According to r²SCAN, the Na_Ru defect in RuSi in Pm-3m has a Bader charge on Na of 0.74 e, a local magnetic moment on Na of 0 μB, a defect relaxation volume of 5.2 Å^3, a closest Na-Si contact of 2.59 Å and a closest Na-Ru contact of 2.92 Å.
According to r²SCAN, an added Na atom in IrSi in Pnma (on an Ir site, having kicked out the Ir atom) has a Bader charge on Na of 0.77 e, a local magnetic moment on Na of 0 μB, a defect relaxation volume of 24.3 Å^3, a closest Na-Si contact of 2.61 Å and a closest Na-Ir contact of 2.69 Å.